DFT results

MnNiP [Pnma] by r2SCAN meta-GGA => magnetic moment 0.97 Bohr magnetons per atom